Formula & Space group & System & Functional & Theoretical band gap [eV] & experimental value \\
\hline
orthorhombic InZnEu & Imm2 & - & r²SCAN & 0.00 & - \\
trigonal SrGe$_2$Te$_3$ & P-3m1 & - & PBEsol & 1.04 & - \\
trigonal Al$_2$In$_2$STe$_3$ & P3m1 & - & N12 & 0.61 & - \\
orthorhombic ZrSnO$_3$ & Amm2 & +1% biaxial strain parallel to (010), zero out-of-plane strain & r²SCAN & 2.41 & - \\
tetragonal WSrO$_4$ & - & - & optB88-vdW & 4.21 & - \\
orthorhombic Al$_6$ZnMgEu$_2$ & C222 & (100) plane strained biaxially by -1.5% & PBEsol & 0.00 & - \\
tetragonal AlCuOTe & P4/nmm & - & r²SCAN & 0.00 & - \\
4H(b)-TaSe$_2$ & - & - & TM & 0.00 & TaSe2 (phase not stated): band gap 0 eV (a metal, no gap) \\
cotunnite-type CaH$_2$ & - & - & r²SCAN & 3.50 & - \\
SnGe3Si6 & I-4m2 & - & HSE06 & 0.88 & - \\
hexagonal ZrMgTe$_2$ & P6$_3$/mmc & - & TM & 0.26 & - \\
BaY2Se3 & P-3m1 & P-3m1 order & HSE06 & 0.00 & - \\
C16H6F4N2O2 & P21/c & - & HISS & 1.91 & - \\
rhombohedral Co$_8$Ti$_3$Sc & R3m & - & HSE06 & 0.00 & - \\
Cu4Sb6N12O & I-43m & - & HSE03 & 0.00 & - \\
tetragonal Al$_3$Sc$_5$ & P4/mmm & - & AM05 & 0.00 & - \\
trigonal Sn$_4$S$_5$Te$_3$ & P3m1 & - & PBEsol+D3(BJ) & 0.00 & - \\
trigonal Ti$_3$STe$_5$ & P3m1 & - & BEEF-vdW & 0.00 & - \\
cubic Mg$_2$C & Fm-3m & -1% strain applied along the [111] axis & M06-HF & 5.29 & - \\
tetragonal MnCsSb & P4/nmm & - & HSE06 & 1.41 & - \\
Li8Si & I4/mmm & - & WC & 0.00 & - \\
tetragonal GaNi$_7$ & I4/mmm & - & HSEsol & 0.00 & - \\
ZnHgSeTe & P3m1 & - & HSE06 & 0.18 & - \\
GaB4Sb3P2 & R3m & - & HSE06 & 0.00 & - \\